C7H12N6 (space group P-1) was studied in r2SCAN+rVV10, where its effective electron mass along a direction 7° from [010] equals 3.7 mₑ and its m_e* (8° from a*) equals 10 mₑ.
Within r²SCAN, BaV2O6 (space group C2/m) is found to have a ⟨V_Bader⟩(Ba) of 25.1 Å^3, a ⟨V_Bader⟩(V) of 7.2 Å^3 and a ⟨V_Bader⟩(O) of 18.0 Å^3.
perovskite-type YRh3B (space group Pm-3m, No. 221) was studied in r²SCAN, where its ΔH_f equals -0.83 eV atom⁻¹.
Within r²SCAN, tetragonal HfNi2Ir (space group P4/mmm, No. 123) is found to have a net magnetization of 0.13 μB per atom.
Within r²SCAN, trigonal ZnSiTeO6 (space group P-31c, No. 163) is found to have a CBM effective mass of 0.37 mₑ.
cubic AgPd4Se8 (space group F-43m, No. 216) was studied in r²SCAN, where its ΔH_f equals -0.27 eV atom⁻¹.
monoclinic Rb2LaNpS4 (space group P2/m, No. 10) was studied in r2SCAN+rVV10, where its ⟨V_Bader⟩(Rb) equals 28.2 Å^3, its ⟨V_Bader⟩(La) equals 21.4 Å^3, its ⟨V_Bader⟩(Np) equals 21.7 Å^3 and its ⟨V_Bader⟩(S) equals 34.2 Å^3.
hexagonal Ta2VMn3 (space group P6_3/mmc, No. 194) was studied in r²SCAN, where its 5d orbital population per Ta atom (occupied states) equals 4.1, its occupied Ta 5d band centre relative to E_F equals -2.19 eV, its 3d orbital population per V atom (occupied states) equals 3.9, its occupied V 3d band centre relative to E_F equals -1.88 eV, its 3d orbital population per Mn atom (occupied states) equals 5.8 and its occupied Mn 3d band centre relative to E_F equals -2.38 eV.
Within r²SCAN, orthorhombic Y3RhIr2Zn2Sn (space group Amm2, No. 38) is found to have a 3d orbital population per Zn atom (occupied states) of 10, an occupied Zn 3d band centre relative to E_F of -7.16 eV, a 5s orbital population per Sn atom (occupied states) of 1.4, an occupied Sn 5s band centre relative to E_F of -8.17 eV, a 5p orbital population per Sn atom (occupied states) of 2.8 and an occupied Sn 5p band centre relative to E_F of -3.44 eV.
Within r²SCAN, La2PtSi (space group Amm2) is found to have a dip position in the reflection spectrum of 410 nm and a reflectance at the local minimum of the reflection spectrum of 38 %.
FrTiTe2 (space group C2/c) was studied in HSE06, where its calculated E_g (direct) equals 2.00 eV and its calculated band gap with SOC equals 1.87 eV.
Sr3PrRhO6 (space group R-3c) was studied in r²SCAN, where its ΔH_f equals -2.71 eV atom⁻¹.
orthorhombic GdLuS3 (space group Cmcm, No. 63) was studied in r²SCAN, where its electric field gradient V_zz at Gd equals -10.6 ×10²¹ V/m², its asymmetry parameter of the electric field gradient at Gd equals 0.93, its Gd quadrupolar coupling constant C_Q (absolute value) equals 326 MHz, its highest zero-field quadrupole resonance frequency of the Gd nuclei equals 185 MHz, its electric field gradient V_zz at Lu equals -7.04 ×10²¹ V/m² and its asymmetry parameter of the electric field gradient at Lu equals 0.29.
Within r²SCAN, La2Au3Zn4Ga (space group P-4m2) is found to have an imaginary part of the interband dielectric function at 0.5 eV of 95, an imaginary part of the interband dielectric function at 0.75 eV of 55, an imaginary part of the interband dielectric function at 1 eV of 34, an imaginary part of the interband dielectric function at 1.25 eV of 29, an imaginary part of the interband dielectric function at 1.5 eV of 22 and an imaginary part of the interband dielectric function at 2 eV of 14.
Within r2SCAN+rVV10, triclinic C18H18N2O6 (space group P-1, No. 2) is found to have a splitting of the top two valence bands of 0.02 eV.
Within r²SCAN, cubic TiFeSb (space group F-43m, No. 216) is found to have a ΔH_f of -0.36 eV atom⁻¹.